{"formula": "amorphous SiO2 with a surface OH density of 4.1 nm⁻²", "case": "C atom (in a molecule with no bond to the surface; bonded to O and W; one of 6 alike) of intact adsorbed W(CO)6, adsorption density 0.69 nm⁻²", "xc": "HSE06 ΔSCF on r2SCAN+rVV10 geometries", "remark": "its lab check passed, but had no case like this; one small patch, and a learned potential made the glass; the surface is metastable, as it has a lower form", "EB(C 1s) (adsorbate-free surface E_vac = 0, calibrated to one experimental line) [eV]": 293.13}
{"formula": "[TaOF3(OH)2]2- in aqueous media", "case": "S = 0 state in an octahedral environment", "xc": "ωB97M-V/SMD//B3LYP-D4 with no outer waters", "HOMO energy [eV]": -10.294, "LUMO eigenvalue (state may have diffuse character) [eV]": 1.017, "ΔG_solv (implicit solvent) [kJ mol⁻¹]": -883.7, "total dipole moment (COM origin) [D]": 4.60}
{"formula": "Zn/Si co-substituted wurtzite GaN with cation-site fractions of 4.17% Zn and 4.17% Si", "case": "zero external stress, random alloy modelled by one Ga44Zn2Si2N48 SQS", "xc": "r2SCAN+rVV10", "unit-cell volume per cation site [Å^3]": 22.45, "c-to-a ratio": 1.630, "⟨u⟩": 0.3765}
{"formula": "O adsorbed on clean NiAl(110), coverage 17.3 nm⁻²", "case": "reaction O(g) → O(surface), simulation cell with a 0.92 nm² cross-section parallel to the surface", "xc": "rev-vdW-DF2//r2SCAN+rVV10", "remark": "r2SCAN+rVV10 missed its lab check; a rebuilt layer, which a real surface needn't reach; r2SCAN+rVV10's magnetism here may be an artefact", "mean energy change of the reaction on going from zero to this coverage [eV]": -7.15}
{"formula": "zirconium orthosilicate", "sg": "I41/amd, #141", "case": "H_{i}", "xc": "r²SCAN", "hydrogen Bader net charge at a total defect charge of +1 [e]": 0.64, "hydrogen Bader net charge at a total defect charge of -1 [e]": -0.75}
{"formula": "reaction MoCp2Cl2* + H* → MoCp2Cl* + HCl* on Mo(110)", "xc": "r2SCAN+rVV10//rev-vdW-DF2", "remark": "this method puts whole depositions too far uphill", "reaction energy with each species adsorbed separately [eV]": -0.78}
{"formula": "pristine Cu(111)", "case": "reaction [C4H9O3P]H* + Hf(MeCp)2Me(OMe) → [C4H9O3P]Hf(MeCp)2(OMe)* + CH4 (Hf(MeCp)2Me(OMe) = methoxo(methyl)bis(methylcyclopentadienyl)hafnium) at a full inhibitor layer of butylphosphonic acid (bound by BuPO3H2 → PC4H10O3* + ½ H2; 5.4 per nm²), less one molecule per cell,, cell footprint 1.48 nm²", "xc": "optB88-vdW//r2SCAN+rVV10", "remark": "not checked against measurements; the reference layer relaxed to a lower form", "transition-state level, with the zero of energy at the separated reactants [eV]": 1.62, "ETS − EIS, with the adsorbed state as initial state (IS) [eV]": 2.44, "reaction energy with the products still adsorbed, referenced to the separated reactants [eV]": 0.79, "energy of the separated products relative to the separated reactants [eV]": 0.47}
{"formula": "the reactant complex of the gas-phase protolysis Ru(EtCp)(dmpd) + HCOOH → Ru(EtCp)(HCOO) + Hdmpd", "case": "singlet; Hdmpd: 2,4-dimethyl-1,3-pentadiene, dmpd: 2,4-dimethylpentadienyl", "xc": "ωB97X-D3(BJ)", "entropy difference ΔS vs. free reactants (298 K, 1 bar) [J/(mol K)]": -163.1, "sum of Hirshfeld charges on the atoms of the first reactant [e]": 0.08}
{"formula": "nitrided SiO2 on the polar faces of 4H-SiC", "case": "C atom (bonded to 4 Si at 1.82 to 2.01 Å; 1.8 Å from the defect's centre; 1.2 Å into the 4H-SiC from the interface at the Si face (0001) of 4H-SiC) at a Si dangling bond (backed by three C) (charge +1; 1.1 Å into the 4H-SiC from the interface at the Si face (0001) of 4H-SiC) in a stack", "xc": "HSE06", "remark": "one small model of the interface", "net charge on C from ground-state IAO population analysis [e]": -1.05}
{"formula": "a single Ru adatom on Co(0001) with W in a quarter of its top layer", "xc": "r2SCAN+rVV10", "remark": "this method missed its lab check on metal adatoms; functionals disagree on its spin; the added element's arrangement is assumed", "energy change on adsorbing an isolated atom on the surface (negative if bound) [eV]": -5.219}
{"formula": "aqueous [Pb(C5H7O2)(H2O)3]⁺ ion", "case": "roughly square pyramidal, singlet, ligand bound by 2 carbonyl O; ligand, in any protonation state: acetylacetonate", "xc": "B3LYP-D4/C-PCM with no outer waters", "r(O–H) for the most positive H [angstrom]": 0.971, "zero-point vibrational energy [kJ mol⁻¹]": 475.6, "ligancy of Pb": 5}
{"formula": "slab model of the orthorhombic Pca21 HfO2 (100) surface (free-standing, 3 cation layers)", "case": "polar c axis, bare surfaces", "xc": "HSE06 on r2SCAN+rVV10 geometries", "remark": "not checked against measurements; it may have no barrier to the lower form; only metastable; the k-mesh can miss a band edge", "electron affinity measured from the bulk EC to the mean of the two surface vacuum levels [eV]": 2.19}
{"formula": "the reaction NbF5(g) + 2 SiCl4(g) + 13/2 H2(g) → NbSi2(s) + 8 HCl(g) + 5 HF(g)", "xc": "ωB97M-V with measured sublimation enthalpies and rev-vdW-DF2's formation energy of the solid", "remark": "this method missed its lab check", "enthalpy of reaction at 298 K [eV]": 8.28}
{"formula": "H-terminated InP(001)-(2×2)", "case": "reaction GaCH3(g) + H* → GaH(CH3)* (insertion in a surface bond) at a surface P atom, dimers with one H each, 1.39 nm² simulation cell", "xc": "r2SCAN+rVV10", "remark": "not checked against measurements", "pre-reaction adsorption energy, negative when bound [eV]": -0.80, "reaction energy with the separated reactants as the zero of energy, to the product [eV]": -1.77}
{"formula": "ruthenium metal", "sg": "P63/mmc, #194", "case": "under [10-10] uniaxial compressive stress", "xc": "PBEsol", "remark": "past the first instability in r2SCAN", "compressive true stress σ_true at 11.5% compressive strain [GPa]": 68.8, "compressive true stress σ_true at 12% compressive strain [GPa]": 69.2, "compressive true stress σ_true at 12.5% compressive strain [GPa]": 66.7, "compressive true stress σ_true at 12.8% compressive strain [GPa]": 66.4}
{"formula": "the gas-phase reaction MoO2Br2 + SiF(OSiH3)3 → MoO(OSi(OSiH3)3)Br2F", "case": "second reactant: a molecular model of a fluoride; surface modeled: silica", "xc": "transition-state theory with Eckart tunneling on PBE0-D3(BJ)//ωB97X-D3(BJ)", "remark": "not checked against measurements; part of the path wasn't followed, so the barrier may be higher", "log10 of the bimolecular rate constant in cm³/(molecule·s) at 100 °C (high-pressure limit)": -28.7, "log10 of the bimolecular rate constant in cm³/(molecule·s) at 200 °C (high-pressure limit)": -26.2, "log10 of the bimolecular rate constant in cm³/(molecule·s) at 300 °C (high-pressure limit)": -24.5, "log10 of the bimolecular rate constant in cm³/(molecule·s) at 400 °C (high-pressure limit)": -23.3}
{"formula": "N-doped Pca2₁ HfO2 with N substituting on 3.12% of the anion sublattice and compensating O vacancies on 1.56% of O sites", "case": "fully relaxed Hf32O61N2 supercell", "xc": "HSE06", "average clamped static dielectric constant": 20.6, "static dielectric constant for E ∥ a (long axis), clamped cell": 18.5, "ε22^S (static)": 21.7, "static relative permittivity εr along the polar c-axis at constant strain": 21.6}
{"formula": "gaseous SiI2", "case": "name: diiodosilylene", "xc": "ωB97M-V//ωB97X-D3(BJ)", "Si 3p character of the added electron's orbital in the geometry-optimised anion [%]": 81, "I 5p character of the added electron's orbital in the geometry-optimised anion [%]": 16, "RMS orbital radius of the additional electron in the relaxed negative ion [angstrom]": 2.1}
{"formula": "[Cu(C3H4N2)(H2O)3]⁺(aq) ⇌ [Cu(C3H4N2)(OH)](aq) + 2 H2O + H⁺(aq)", "case": "ligand, in any protonation state: pyrazole", "xc": "DLPNO-CCSD(T)/CBS//B3LYP-D4 plus ωB97M-V/SMD solvation with no outer waters and a literature proton hydration energy", "remark": "the same calculation in ωB97M-V/SMD missed its lab check; the method's mean absolute error on like measurements is 4.4 log units", "negative base-10 logarithm of the acid dissociation constant at 25 °C": 2.9}
{"formula": "InGaZnO4 in the amorphous phase", "case": "O atom (neighbours Ga at 1.88 Å (which has 4 O), Zn at 1.98 Å (4 O), Zn at 2.05 Å (3 O), In at 2.42 Å (5 O); 2.87 Å from the defect) at an O vacancy (charge +1; the missing O was bonded to 1 In and 3 Zn; nearest metals Zn at 1.9 Å, Zn at 2.1 Å, In at 2.1 Å, Zn at 2.5 Å and Ga at 3.3 Å)", "xc": "HSE06 on r2SCAN geometries", "remark": "a learned potential made the glass; it may ionize in a larger cell; this form is never the stable one in HSE06", "integrated s spin density within the atom's PAW sphere [electrons]": 0.016, "p-projected spin density integrated over the atomic PAW sphere [electrons]": 0.040}
{"formula": "gaseous MnBr2⁺", "case": "cation of: manganese dibromide", "xc": "ωB97M-V//ωB97X-D3(BJ)", "remark": "spin-contaminated", "2S+1 (ground state)": 5}
{"formula": "non-crystalline In–Ga–Zn oxide with [In]:[Ga]:[Zn] = 1:3:6", "case": "O atom (bonded to 1 In and 3 Zn; 3.92 Å from the defect) at interstitial H (charge +1; as a hydroxyl; nearest metals Zn at 2.5 Å, Zn at 2.5 Å, In at 2.7 Å, Ga at 2.9 Å and Zn at 3.0 Å)", "xc": "r²SCAN", "remark": "such values missed their lab check; a learned potential made the glass; the structure isn't a minimum in HSE06", "nuclear quadrupole coupling constant C_Q of ¹⁷O [MHz]": 2.61, "ηQ": 0.67}
{"formula": "dimer-reconstructed Si(100)-(2×1) surface with each dimer atom capped by one Br", "case": "etch step (*Si)2(*SiBr)SiBr + H(g) → Si-H-Si, with the radical bridging the two atoms whose bond has parted (H• breaking the Si-Si back bond), simulation cell with a 1.18 nm² cross-section parallel to the surface", "xc": "HSE06-D3(BJ)//r2SCAN+rVV10 with a CCSD(T) cluster correction", "remark": "this method missed its lab check on barriers; semilocal DFT tends to lower or remove radicals' barriers; the saddle covers only a later part of the step; the saddle covers only part of the step", "energy barrier for the back reaction [eV]": 0.29}
{"formula": "bare TiO2 anatase (101)", "case": "etch step *Ti + *OH + HCl(g) → *Ti-Cl + H2O(g) (HCl turning OH into H2O; once the site has reacted with 1 HCl), simulation cell with a 1.16 nm² cross-section parallel to the surface", "xc": "r2SCAN+rVV10", "interatomic Ti-Cl distance in the activated complex (bond made by the reaction) [angstrom]": 2.61, "interatomic O-H distance in the activated complex (bond made by the reaction) [angstrom]": 1.40, "interatomic Cl-H distance in the activated complex (bond cleaved by the reaction) [angstrom]": 1.43, "O–Ti distance at the saddle point, shorter of two bonds broken by the reaction [angstrom]": 2.09, "r‡(O-Ti), longer of two cleaved bonds [angstrom]": 2.18, "lower bound on the imaginary frequency of the first-order saddle point [cm-1]": 444}
{"formula": "gas-phase reaction Sn(NEtMe)4 + HF → SnF(NEtMe)3 + HNEtMe", "xc": "PBE0-D3(BJ)", "remark": "not checked against measurements; the reactants first form a complex; the barrier from the reactants' complex may be much higher", "apparent enthalpy barrier of the single step at 298 K, relative to infinitely separated reactants [kJ mol⁻¹]": -59.2, "ΔS‡ (298 K, 1 bar), one step, relative to separated reactants [J/(mol K)]": -168}
{"formula": "H2O + Ge(OH)3(OGeH3) → GeH3(OH) + Ge(OH)4 (in water)", "case": "pure water as a continuum only, non-dissociated solutes at 1 mol/L", "xc": "LC-ωPBE-D3(BJ)/SMD//B3LYP-D4", "remark": "checked against only a few measurements", "reaction Gibbs energy ΔrG at 25 °C [kJ mol⁻¹]": -0.4}
{"formula": "the aqueous equilibrium [TeO(OH)5]⁻ + C3H4O4 ⇌ [Te(C3H2O4)(OH)5]⁻ + H2O", "case": "ligand, in any protonation state: malonate", "xc": "PBE0-D3(BJ)/SMD//B3LYP-D4 with 12 explicit outer waters", "remark": "not checked against measurements, and ωB97M-V/SMD's mean absolute error on binding constants is 1.8 log units", "logarithm of the equilibrium constant (log_10 K) at 25 °C": 0.1}
{"formula": "4H-SiC(000-1), otherwise H-terminated", "case": "reaction PH2* → PH* + H* (decomposition of an adsorbed fragment; the group's H moves to a surface C atom that is two bonds from its site) at two neighbouring top atoms (C-PH2 and bare C), cell cross-section 0.98 nm² parallel to the surface", "xc": "transition-state theory on HSE06-D3(BJ)//r2SCAN+rVV10", "remark": "r2SCAN+rVV10 missed its lab check on barriers", "lg(k/s⁻¹) at 1100 °C": 11.2, "lg(k/s⁻¹) at 1350 °C": 11.4, "lg(k/s⁻¹) at 1600 °C": 11.6}
{"formula": "reaction TiCpCl3* + SiI3* → TiCpCl2* + SiClI3* on Si-terminated TiSi(210) (axes b < c < a)", "xc": "optB88-vdW//rev-vdW-DF2", "remark": "the same calculation in rev-vdW-DF2 missed its lab check; an adsorbate has partly split; a lower path, on which other bonds change too, may exist; a much lower path may exist; further bonds break past the saddle", "ETS − EIS, with the reactants adsorbed separately as the initial state [eV]": 1.21}
{"formula": "a-Ga-Zn-O (cation ratio Ga:Zn = 1:1)", "case": "Ga atom (bonded to 5 O; 3.27 Å from the defect) at an O vacancy (charge 0; the missing O was bonded to 3 Ga; nearest metals Ga at 1.5 Å, Ga at 1.7 Å, Ga at 2.7 Å, Zn at 3.1 Å and Zn at 3.2 Å)", "xc": "r²SCAN", "remark": "such values missed their lab check; a learned potential made the glass", "⁷¹Ga QCC (C_Q) [MHz]": -19.7, "ηQ": 0.60}
{"formula": "H-terminated Si0.5Ge0.5(100)-(2×1) surface with one H per dimer atom", "case": "etch step (*Si)2(*SiH)GeH + H2O2(g) → (*Si)(*SiH)GeH(OH) + *Si(OH) (H2O2 breaking the Ge-Si back bond), one Ge at the site coordinated before the step to H at 1.54 Å and Si at 2.40, 2.41 and 2.44 Å, 1.22 nm² simulation cell", "xc": "r2SCAN+rVV10", "remark": "not checked against measurements; one random arrangement of the alloy", "binding energy of the reactant on the surface before reaction (negative if bound) [eV]": -0.31, "reaction energy with the separated reactants as the zero of energy [eV]": -3.55}
{"formula": "an isolated pair of neutral Ti and Y atoms", "case": "lowest electronic state found, positive if the Y end is positive", "xc": "scalar-relativistic r2SCAN", "dipole moment at a separation of 2 Å [D]": 0.54, "dipole moment at a separation of 2.2 Å [D]": -0.55}